Calculated properties

When SrCaAl4 (F-43m) is calculated with r2SCAN, the r2SCAN-calculated adhesion work of the interface with (0001) sapphire is 1.27 J/m² and the wetting ratio Wa/Wc on α-Al₂O₃(0001) from the r2SCAN meta-GGA is 0.65.

When a F4̄3m ScPtSb(110)/F4̄3m InAs(110) stack, fit 2 is calculated with r2SCAN+rVV10 with HSE06 band edges, the valence-band offset (ScPtSb minus InAs) is 1.17 eV and the conduction-band offset (ScPtSb minus InAs) is 1.65 eV.

We ran r2SCAN+rVV10 with HSE06 band edges on the P6/mmm NbB₂(101̄1)/P2₁/c La₂SiO₅(010) contact (remark: this method failed a lab check: a barrier's change between two metals on one substrate) and found that its n-SBH is 2.65 eV and its p-SBH is 3.59 eV.

We ran r2SCAN with hybrid band edges on the amorphous B₀.₈Ba₀.₂O₁.₄/4H-SiC interface (remark: a learned potential made the glass) and found that its valence-band offset (4H-SiC minus B₀.₈Ba₀.₂O₁.₄) is 3.16 eV.

We ran r2SCAN+rVV10 with HSE06 band edges on a F4̄3m NbFeSb(110)/F4̄3m InP(110) stack and found that its valence-band offset (NbFeSb minus InP) is 0.820 eV and its conduction-band offset (NbFeSb minus InP) is 0.694 eV.

We ran r2SCAN+rVV10 on C2/m As2Te3(100) on R-3m Ba3V2O8(0001) and found that its work of separation is 0.255 J/m², its minimum interfacial distance is 2.98 Å and its interface dipole Δ is 0.725 eV.

When P2₁3 RhSi(110) grown on Pbcn Mo₂C(010) is calculated with r2SCAN+rVV10, the work of separation is 3.68 J/m² and the minimum interfacial distance is 1.89 Å.

We ran r2SCAN+rVV10 on Ga(010) on Ta-ended TaN(0001) (tungsten carbide structure) and found that its work of separation is 3.76 J/m², its wetting angle θ is 0 ° and its interfacial distance is 2.16 Å.

When Pnma LaCrO₃(100) grown on Fd3̄m Si(110), fit 2 is calculated with r2SCAN+rVV10, the work of separation is 2.17 J/m², the minimum interfacial distance is 1.72 Å and the interface dipole Δ is -1.34 eV.

When a P4̄m2 InGaSb₂(112) [zincblende (110)]/P4₂/mnm ZnF₂(100) stack is calculated with r2SCAN+rVV10 with HSE06 band edges, the valence-band offset (InGaSb₂ minus ZnF₂) is 5.06 eV and the conduction-band offset (InGaSb₂ minus ZnF₂) is -0.985 eV.

We ran HSE06 + SOC on In0.5Ga0.5Sb/InSb on In0.8125Al0.1875Sb(001) (remark: a layer has next to no gap) and found that its conduction-band offset (InSb minus In₀.₅Ga₀.₅Sb) is 0.0664 eV, its valence-band offset (In₀.₅Ga₀.₅Sb minus InSb) is 0.0478 eV, its computed Eg(In₀.₅Ga₀.₅Sb) is -0.0167 eV and its computed Eg(InSb) is 0.0975 eV.

When AuAs₂ (Pa3̄, No. 205) is calculated with r2SCAN, the magnetic moment is 0.00 μ_B/atom.

We ran r2SCAN+rVV10 on Pm3̄m LaPd₃(100) grown on Im3̄ IrAs₃(100) (remark: this method failed a lab check: work of separation) and found that its work of separation is 3.04 J/m².

We ran r2SCAN+rVV10 with HSE06 band edges on the I4/mmm TiAl₃(101)/Cmcm CaSO₄(001) contact (remark: this method failed a lab check: a barrier's change between two metals on one substrate) and found that its n-SBH is 2.53 eV and its p-SBH is 5.69 eV.

We ran r2SCAN on the (101) facet of Cd₈Pd₄Na (I4/mmm, No. 139) and found that its γ_surf is 0.89 J/m².

We ran r2SCAN+rVV10 on Fm-3m Rb2O(111) on F-43m InP(110) and found that its work of separation is 0.300 J/m², its minimum interfacial distance is 3.40 Å and its interface dipole Δ is -2.23 eV.

When the R3̄m Bi(0001)/Fm3̄m CaF₂(111) contact is calculated with r2SCAN+rVV10 with HSE06 band edges (remark: this method failed a lab check: a barrier's change between two metals on one substrate), the n-SBH is 3.63 eV and the p-SBH is 5.86 eV.

We ran r2SCAN+rVV10 with HSE06 band edges on a Pna2₁ BiInO₃(100)/I4̄2d AgInS₂(110) stack and found that its valence-band offset (BiInO₃ minus AgInS₂) is -0.981 eV and its conduction-band offset (BiInO₃ minus AgInS₂) is 1.40 eV.

When monolayer GaTe on Zn(0001) is calculated with r2SCAN+rVV10, the unrelaxed work of adhesion is 0.332 J/m², the interlayer distance is 3.44 Å, the WF of the contact is 4.40 eV and the shift of the vacuum level caused by the 2D overlayer is -0.203 eV.

We ran r2SCAN+rVV10 on Pa3̄ RuTe₂(100) grown on I4/mmm Ca₄Bi₂O(001) and found that its work of separation is 0.775 J/m², its minimum interfacial distance is 2.98 Å and its interface dipole Δ is 1.19 eV.

We ran r2SCAN+rVV10 on F4̄3m LiZnP(110) grown on F4̄3m InP(110) and found that its work of separation is 1.53 J/m², its minimum interfacial distance is 2.40 Å and its interface dipole Δ is -0.601 eV.

When Pnma PtSi(011) on Fm-3m NdTe(100) is calculated with r2SCAN+rVV10, the work of separation is 1.65 J/m², the minimum interfacial distance is 2.80 Å and the ΔΦ (PtSi relative to NdTe) is 1.96 eV.

We ran r2SCAN+rVV10 on Fm3̄m Rh(100) grown on P2₁/m HfTe₃(001), fit 2 and found that its work of separation is 2.02 J/m², its minimum interfacial distance is 2.54 Å and its ΔΦ (Rh relative to HfTe₃) is 0.314 eV.

When Pm3̄m AuZn(110) grown on C2/c Bi₂Se₃O₁₀(100) is calculated with r2SCAN+rVV10 (remark: this method failed a lab check: work of separation), the work of separation is 0.738 J/m².